Computed values

trivalent silicon defect bonded to three Si atoms near the interface of Al-doped HfO2/SiO2 on Si(001), depth 0.7 Å in the Si, lower (001) face against SiO2, interface 4 by TASK (remark: one site in one model; the same calculation in HSE06 failed its lab check) => Fermi energy relative to the Si VBM at which charge states 0 and -1 are equally stable 0.85 eV
interstitial hydrogen near the SiO2/Si(110) heterointerface, host a-SiO2, depth from interface 2: 5.2 Å, bonded neighbors: 1 O at q = +1, 1 Si at q = -1 by HISS (remark: one site in one model; one charge is only metastable; its depth differs with its charge; the same calculation in HSE06 missed its lab check) => Fermi energy relative to the Si VBM at which charge states +1 and -1 are equally stable 1.54 eV